Calculated properties

CO2 in P3_121 was studied in GGA-PBE (remark: doubtful: it includes the strain energy of another functional's geometry), where its enthalpy of formation equals -0.82 eV atom⁻¹. Within HSE, a two-dimensional crystal of CoCr3S4Br4 is found to have a maximum local spin moment of 3.006 Bohr magnetons. Ru5Ta3B2 in P4/mbm was studied in r²SCAN, where its DOS within ~0.4 eV of E_F equals 0.203 states/eV per atom. AgLaOS in P3m1 was studied in PET-OMat-S (machine-learned potential), where its lowest zone-center optical phonon frequency (negative if imaginary) equals 15.27 cm⁻¹. Within PBE+D3(BJ), Mo2S3Se in P-6m2 is found to have an enthalpy of formation of -0.92 eV atom⁻¹. SnRb8GeS8 in F-43m (+1.5% uniaxial strain parallel to [001]) was studied in HSE06@PBE, where its calculated minimum direct band gap equals 3.134 eV. A two-dimensional crystal of W3S4Se2 was studied in GGA-PBE, where its ionization potential equals 5.42 eV. ScInN2 in P-3m1 was studied in r²SCAN (remark: doubtful: it includes the strain energy of another functional's geometry), where its ΔE vs. P3m1 order equals -7.562 meV/atom.